Calculated properties

With DFT-r2SCAN, we obtain for the BaGaIO6(10-10) surface in P312 (remark: may be polar) a surface energy γ of 1.01 J m⁻².
Calculations on CaSb2Te4 in R-3m with perturbation theory (r²SCAN) yield an ion-clamped dielectric constant passed to AMSET of 17.2.
Calculations on the BaIrIn2(010) surface in Cmcm with r²SCAN+rVV10 yield a surface energy γ of 0.82 J m⁻².
With Boltzmann equation in r²SCAN, we obtain for BaTa2O6 in Pbam a wave-like tunneling fraction of the lattice thermal conductivity at 300 K from the Boltzmann transport equation with r2SCAN of 10.74 %, a highest-to-lowest directional ratio of lattice thermal conductivity κl at 300 K obtained by solving the BTE with r2SCAN force constants of 3.66, a lowest principal lattice thermal conductivity at 300 K from the phonon Boltzmann equation with r2SCAN force constants of 2.39 W m-1 K-1, an average frequency-normalised phonon linewidth at 300 K (Boltzmann transport, r2SCAN) of 2.92 %, a BTE-calculated mean phonon thermal conductivity κph at 300 K using the r²SCAN functional of 4.57 W m-1 K-1 and a direction-averaged κL (r2SCAN, 300 K, 20 nm grains) of 3.08 W m-1 K-1.